Crystal	Symmetry	System	Functional	Remark	Result
Al	No. 225	isolated [100] wire in vacuum, 1.51 nm in diameter,, periodic cell of 45 atoms, current parallel to the wire, at 300 K	r2SCAN	not checked against measurements	G_ball 25.5 G₀; ballistic conductance per unit area 1.10 ×10¹⁵ S/m²; ballistic conductance per area normalized to the bulk value 0.747; conductivity ratio σ/σ_bulk assuming equal, constant relaxation times 0.615
Ta	No. 229	isolated [111] wire in vacuum, 1.24 nm in diameter,, periodic cell of 19 atoms, current parallel to the wire, at 300 K	PBEsol on rescaled r²SCAN geometries	not checked against measurements; functionals differ widely on its moments	ballistic conductance at E − EF = -0.2 eV 12.3 G₀; ballistic conductance at E − EF = -0.1 eV 15.9 G₀; ballistic conductance at E − EF = +0.1 eV 14.0 G₀; ballistic conductance at E − EF = +0.2 eV 12.0 G₀